At the r2SCAN shifted to the HSE06 gap level, BaPm<sub>2</sub>PtO<sub>5</sub> (space group P4/mbm, #127) shows a n<sub>⊥c</sub> (λ = 589 nm) of 2.26 and a refractive index n<sub>c</sub> at 589 nm of 2.31.

According to r2SCAN+rVV10 shifted to the HSE06 gap, MgSn<sub>2</sub>Se<sub>4</sub> (space group C2/m, #12) has a n(589 nm) at 20° from the a axis of 4.06, a refractive index along the b axis at 589 nm of 3.11 and a refractive index at 40° from [001] at a wavelength of 589 nm of 3.51.

At the r2SCAN+rVV10 shifted to the HSE06 gap level, K<sub>5</sub>NaO<sub>2</sub>Se (space group P4/mmm, #123) shows a n<sub>⊥c</sub> (λ = 589 nm) of 2.03 and a refractive index n<sub>c</sub> at 589 nm of 2.01.

According to r2SCAN shifted to the HSE06 gap, Na<sub>2</sub>Mo<sub>4</sub>O<sub>13</sub> (space group P-1, #2) has a real part of the refractive index at 589 nm with the electric field 47° off the b axis of 2.17, a refractive index at 45° from [001] at a wavelength of 589 nm of 2.25 and a real part of the refractive index at 589 nm with the electric field 44° off the b axis of 2.26.

At the r2SCAN+rVV10 shifted to the HSE06 gap level, Cs6OCl4 (space group R-3c) shows a n<sub>⊥c</sub> (λ = 589 nm) of 1.70 and a refractive index n<sub>c</sub> at 589 nm of 1.69.

At the r2SCAN shifted to the HSE06 gap level, NaCu(IO3)3 (space group P-1) shows a real part of the refractive index at 589 nm with the electric field 23° off the b axis of 1.87, a n(589 nm) at 32° from the a axis of 1.94 and a refractive index n for 589 nm light polarised almost normal to the a–b plane of 1.97.

At the r2SCAN+rVV10 shifted to the HSE06 gap level, C<sub>7</sub>H<sub>5</sub>Cl<sub>2</sub>NO<sub>2</sub> (space group P2<sub>1</sub>2<sub>1</sub>2<sub>1</sub>, #19) shows a refractive index n<sub>a</sub> at 589 nm of 1.81, a refractive index along the b axis at 589 nm of 1.86 and a refractive index n<sub>c</sub> at 589 nm of 1.86.

According to r2SCAN+rVV10 shifted to the HSE06 gap, Ac<sub>2</sub>ONI (space group I-4m2, #119) has a n<sub>⊥c</sub> (λ = 589 nm) of 2.42 and a refractive index n<sub>c</sub> at 589 nm of 2.32.

According to r2SCAN shifted to the HSE06 gap, Rb<sub>2</sub>YPuO<sub>4</sub> (space group P2/m, #10) has a refractive index n<sub>c</sub> at 589 nm of 1.94, a RI (589 nm, ⊥ bc plane) of 2.07 and a refractive index along the b axis at 589 nm of 2.13.

At the r2SCAN+U shifted to the HSE06 gap level, ZnMnF<sub>6</sub> (space group P-31c, #163) shows a n<sub>⊥c</sub> (λ = 589 nm) of 1.73 and a refractive index n<sub>c</sub> at 589 nm of 1.75.

At the r2SCAN shifted to the HSE06 gap level, InGa<sub>2</sub>AlO<sub>6</sub> (space group C2/c, #15) shows a refractive index n<sub>a</sub> at 589 nm of 1.85, a refractive index along the b axis at 589 nm of 1.88 and a refractive index n for 589 nm light polarised normal to (001) of 1.89.

At the r2SCAN+rVV10 shifted to the HSE06 gap level, Al<sub>5</sub>Sb<sub>3</sub>Se<sub>3</sub> (space group Pmm2, #25) shows a refractive index n<sub>a</sub> at 589 nm of 3.03, a refractive index along the b axis at 589 nm of 3.04 and a refractive index n<sub>c</sub> at 589 nm of 3.09.

At the r2SCAN+U shifted to the HSE06 gap level, MgNb<sub>2</sub>V<sub>2</sub>O<sub>8</sub> (space group C2, #5) shows a refractive index along the b axis at 589 nm of 2.15, a refractive index n for 589 nm light polarised almost normal to the a–b plane of 2.66 and a n(589 nm) at 6° from the a axis of 3.03.

According to r2SCAN+U shifted to the HSE06 gap, MgNiPt<sub>2</sub>O<sub>6</sub> (space group Cmmm, #65) has a refractive index n<sub>a</sub> at 589 nm of 2.66, a refractive index along the b axis at 589 nm of 2.76 and a refractive index n<sub>c</sub> at 589 nm of 2.84.

At the r2SCAN+rVV10 shifted to the HSE06 gap level, FrTl<sub>5</sub>Cl<sub>6</sub> (space group C2/m, #12) shows a n(589 nm) at 26° from the a axis of 2.06, a refractive index along the b axis at 589 nm of 2.07 and a refractive index at 45° from [001] at a wavelength of 589 nm of 2.07.

At the r2SCAN+rVV10 shifted to the HSE06 gap level, In<sub>2</sub>SnI<sub>2</sub>Br<sub>2</sub> (space group C2/m, #12) shows a refractive index at 10° from [001] at a wavelength of 589 nm of 2.67, a refractive index along the b axis at 589 nm of 3.04 and a refractive index at 589 nm nearly parallel to a* of 3.38.